Q: What does rev-vdW-DF2 give for an ordered monolayer of the phosphonic acid C11H26NO3P (R-PO(OH)2 → RPO3H* + ½ H2, R = 11-aminoundecyl) on pristine Ni(111) (4.81 molecules per nm², 1 per cell) (remark: this kind of calculation missed its lab check; such tilts were far too large)?
A: The tail tilt angle θ from the surface normal is 21 degrees.

Q: What does rev-vdW-DF2 give for an ordered monolayer of C6H6O (R-OH → RO* + H*, R = phenyl, H* on a surface anion) on clean rutile SnO2(110) (2.33 molecules per nm², 1 per cell) (remark: this kind of calculation missed its lab check; sensitive to the slab's thickness; such tilts were far too large)?
A: The tail tilt angle θ from the surface normal is 62 degrees.

Task: estimate the rev-vdW-DF2 result for an ordered monolayer of the phosphonic acid C11H25O4P (R-PO(OH)2 → RPO3H* + H*, R = 11-hydroxyundecyl, H* on a surface anion) on bare GaN(10-10) (3.04 molecules per nm², 1 per cell) (remark: this kind of calculation missed its lab check; such tilts were far too large; protons moved, so the layer isn't quite the equation's product).
Answer: tail tilt angle θ from the surface normal 59 degrees